[r²SCAN+rVV10] scandium-doped wurtzite AlN (33.3% of cation sites) with dopants only in alternate basal planes, relaxed lattice, Al32Sc16N48 simulation cell, single ferroelectric domain: piezoelectric constant e33 = 1.95 C/m², piezoelectric constant e31 = -0.62 C/m², piezoelectric constant e15 = -0.30 C/m², piezoelectric constant e31,f of a clamped film = -1.70 C/m²
[DFT-LDA] (Ba + Ta)-doped rutile TiO2 (16-f.u. cell, Ti sites substituted with 1 Ba and 2 Ta), stress-free P1 cell, most stable atomic arrangement found, axes from the ideal rutile unit cell (a ≤ b) (remark: not checked against measurements; the rutile cell is partly reconstructed; the rutile cell can't hold a distortion that may lower it; the cell is polar, so this may be a frozen ferroelectric's response; undoped rutile TiO2 comes out much too soft; includes local shifts around the defects): ionic polarization from formal charges = 18.5 μC/cm²
[r²SCAN+rVV10 on r²SCAN geometries] an extra Mg atom in amorphous TiO2, charge +2, Fermi level at mid-gap, mean over cells' lowest sites (remark: not checked against measurements; a learned potential made the glass): solution energy (against bulk Mg) = -5.75 eV, solution energy (against a free Mg atom) = -7.56 eV
[optB88-vdW//r²SCAN+rVV10] bare Mo(110) slab, reaction Hf(NMe2)4 → Hf(NMe2)3* + NMe2* (Hf(NMe2)4 = tetrakis(dimethylamido)hafnium) at a full inhibitor layer of pyridine (bound by pyridine → C5H4N* + ½ H2; 4.6 per nm²), slab cell with a surface area of 1.54 nm² (remark: not checked against measurements; a higher saddle may lie on the way): transition-state energy (relative to the separated reactants) = 3.04 eV, activation barrier (from the adsorbed state) = 3.92 eV, shift of the transition-state energy by the inhibitor (inhibited less uninhibited surface, each at its best site) = 5.80 eV
[binary-encounter-Bethe (BEB) theory on Hartree-Fock orbitals with an ωB97M-V threshold] gaseous Zr(OMe), name: methoxozirconium (remark: not checked against measurements; Hartree-Fock's electronic state may differ from DFT's): electron-impact ionization rate coefficient (Maxwellian electrons, kT = 2 eV) = 2.8e-15 m³/s, electron-impact ionization rate coefficient (Maxwellian electrons, kT = 3 eV) = 1.1e-14 m³/s, electron-impact ionization rate coefficient (Maxwellian electrons, kT = 5 eV) = 3.6e-14 m³/s, electron-impact ionization rate coefficient (Maxwellian electrons, kT = 10 eV) = 1.1e-13 m³/s
[transition-state theory on ωB97M(2)//PBE0-D3(BJ)] gas-phase reaction B(NEtMe)3 → B(NHMe)(NEtMe)2 + C2H4 (remark: not checked against measurements): log10 of the high-pressure rate constant in s⁻¹ (200 °C) = -18.8, log10 of the high-pressure rate constant in s⁻¹ (300 °C) = -13.1, log10 of the high-pressure rate constant in s⁻¹ (400 °C) = -9.1
[r2SCAN meta-GGA] indium gallium zinc oxide (InGaZnO4) (P2/m), Sc substitutional on Ga (Sc_{Ga}), cation-ordered structure, lowest-energy configuration for each charge state (remark: not checked against measurements): relaxation volume (charge 0) = 6.0 Å³, slope of the formation energy with tensile biaxial strain in the (001) plane (charge 0) = -36 meV/%, slope of the formation energy with tensile strain under uniaxial stress along [100] (charge 0) = 1 meV/%
[ωB97X-D3(BJ)] gaseous Ge(vinyl)⁺, singlet, cation of: vinylgermanium: Ge-C distance (center to ligand) = 1.881 Å
[PBEsol ΔSCF on HSE06 geometries] SiO2/Si(001) (model 2), Si atom (bonded to 1 H at 1.50 Å, 1 O at 1.74 Å and 3 Si at 2.39 to 2.50 Å; bonded to the added H; 0.8 Å into the Si from the interface) at interstitial H (charge -1; at the interface) in a stack (remark: atoms' shifts narrowly missed their lab check; one small model of the interface; the frozen core made Si's shifts 12% too large in test molecules): core-level Si 2p binding-energy shift (relative to the same atom without the defect) = -0.72 eV, initial-state part of the Si 2p shift (relative to the same atom without the defect) = -0.76 eV, final-state (screening) part of the Si 2p shift (relative to the same atom without the defect) = 0.04 eV
[binary-encounter-Bethe (BEB) theory on Hartree-Fock orbitals with an ωB97M-V threshold] gaseous SiH3(NiPr2), name: (diisopropylamino)silane (DIPAS) (remark: not checked against measurements): total electron-impact ionization cross section at 70 eV = 21.9 Å², total electron-impact ionization cross section at 100 eV = 21.3 Å², total electron-impact ionization cross section at 200 eV = 16.8 Å², total electron-impact ionization cross section at 500 eV = 9.77 Å², total electron-impact ionization cross section at 1000 eV = 5.90 Å²
[transition-state theory on r²SCAN+rVV10] bare TiN(100) slab, reaction Mo(MeCp)(CO)2(NO) → Mo(MeCp)(CO)2(NO)* (between the inhibitors; Mo(MeCp)(CO)2(NO) = dicarbonyl(methylcyclopentadienyl)(nitrosyl)molybdenum) at a full inhibitor layer of acetylacetone (enol) (bound by Hacac → C5H7O2* + ½ H2; 3.4 per nm²), less one molecule per cell,, surface cell area 1.78 nm², p = 10 Pa (remark: not checked against measurements; from a constrained structure, not a true saddle; the top may be a constrained point on the way into the layer; with estimated vibrations): log10 of the prefactor of the reaction from the adsorbed state in s⁻¹ (250 °C) = 11.1, log10 of the rate constant of the reaction from the adsorbed state in s⁻¹ (250 °C) = 7.0
[r2SCAN meta-GGA] ruthenium monoaluminide (RuAl) (Pm-3m), relaxed (110)[001] shear, constant hydrostatic P = 8 GPa, stress and strain measured from the pressurized state (remark: not checked against measurements; run without spin, though a magnetic state lies lower at the highest stress; in r2SCAN an instability sets in before the peak): ideal shear strength (first peak of the true stress) = 21.3 GPa, engineering shear strain at the peak stress = 24.5 %